Computed values

## cubic Tl2GeF6 [Fm-3m]
WC results
hole mass (harmonic mean over directions): 1.226 m_e

## tetragonal SrMgAlSn2 [I-4m2], neutral interstitial nitrogen atom, pure-element reservoirs, 45-atom supercell
DFT (PBEsol) results
defect formation energy: -0.24 eV

## ordered GaSe0.5S0.5, iodine replacing selenium in a sheet, site fraction 1/8
DFT (PBEsol) results
net spin moment of the cell: 1 μB
largest spin moment on one atom: 0.111 μB

## Mg4Y3Cu2 [C2/m]
DFT (PBEsol) results
energy of formation: -0.08 eV/atom

## orthorhombic ordered GaP0.4As0.6 [Imm2]
PET-OMAD-S+D3(BJ) (machine-learned potential) results
shear modulus (Hill average): 41.13 GPa
Young's modulus (Hill average): 104.4 GPa
highest zone-centre vibration of the computed cell: 373.7 cm⁻¹
Poisson's ratio (Hill average): 0.269
Vickers hardness (empirical estimate): 6.211 GPa
longitudinal speed of sound in a polycrystal: 5.085 km/s

## TiHf5NbC7 [Cm], N substituting for C (site 2 of 7), 1 in 21
r2SCAN meta-GGA results
substitution energy: -1.99 eV

## rhombohedral Ti4TaAl2C3 [R3m], chlorine replacing carbon (site 3 of 3), site fraction 1/12
r2SCAN meta-GGA results
substitution energy: 1.53 eV

## Fe3Co2Ni5 [P3m1]
DFT (PBEsol) results
density of states within about 0.4 eV of the Fermi level: 1.294 states/eV per atom
spin polarisation near the Fermi level: -34.69 %
largest spin moment on one atom: 2.366 μB

## tetragonal ZrNi5Al4 [P4/mmm], neutral zirconium vacancy defect, supercell size: 40 atoms
r2SCAN meta-GGA results
remark: doubtful: the result may have an error that comes from the set-up or the analysis
mean outward shift of the defect site's first shell of neighbours: -0.018 Å

## rhombohedral ScZn2BiO6 [R3], indium replacing zinc (site 2 of 2), site fraction 1/8
r2SCAN+D3(BJ) results
remark: doubtful
net spin moment of the cell: 0.333 μB
largest spin moment on one atom: 0.017 μB

## RbAuO2 [P21/m]
GW (G0W0 from r2SCAN) results
calculated band gap: 4.03 eV

## monoclinic In2Ga2AsSb3 [Pm], tellurium replacing antimony (site 3 of 3), site fraction 1/12
r2SCAN meta-GGA results
substitution energy: 0.08 eV

## orthorhombic Cd3Zn2S4Te [Imm2], neutral tellurium on the zinc site (next to 4 S), pure-element reservoirs, 30-atom supercell
r2SCAN meta-GGA results
defect formation energy: 3.39 eV

## trigonal Mg7In2Ga [P3m1], neutral gallium vacancy defect, pure-element reservoirs, 70-atom supercell
HSE06 hybrid DFT results
remark: doubtful: it includes the strain energy of another functional's geometry
defect formation energy: 1.00 eV

## orthorhombic UWC2 [Pnma]
r2SCAN+rVV10+SOC results
density of states within about 0.4 eV of the Fermi level: 0.908 states/eV per atom

## rhombohedral SrTiO3 [R-3], (11-20) slab, t_film = 10.7 Å
DFT (PBEsol) results
electron affinity: 2.36 eV
experiment: SrTiO3 (Pm-3m): electron affinity 3.9 eV

## monoclinic MgZrGe2O7 [C2]
HSE06 hybrid DFT results
calculated widest gap near the Fermi level: 6.053 eV
calculated gap between filled and empty levels: 6.053 eV

## monoclinic ZnInF5 [C2/c], neutral fluorine vacancy defect (site 3 of 3), supercell size: 28 atoms
DFT (PBEsol) results
remark: doubtful: the moment doesn't fit the electron count, so bands are partly filled on this k-mesh
net spin moment of the cell: 0.778 μB
largest spin moment on one atom: 0.132 μB

## monoclinic Ag2HgSiOTeSe2 [Cm]
SevenNet-0 (machine-learned potential) results
transverse speed of sound in a polycrystal: 1.210 km/s
elastic Debye temperature: 137.2 K

## MgCoAs [Pnma], (010) surface, 7.9 Å film
DFT-LDA results
remark: doubtful: it includes the strain energy of another functional's geometry
surface energy: 1.36 J/m2

## orthorhombic AgCu6 [Immm], (010) slab, t_film = 5.2 Å
HSE06 hybrid DFT results
density of states within about 0.2 eV of the Fermi level: 0.258 states/eV per atom

## tetragonal TiIn3 [I4/mmm], (100) slab, t_film = 6.2 Å
HISS results
remark: doubtful: it includes the strain energy of another functional's geometry
surface energy: 1.14 J/m2

## RbGeVCl6 [P312], (11-20) surface, 6.5 Å film
HSE06 hybrid DFT results
largest spin moment on one atom: 1.761 μB

## triclinic Sn2Si5CGe6 [P1], neutral silicon self-interstitial, supercell size: 28 atoms
DFT (PBEsol) results
largest shift of a host atom: 1.065 Å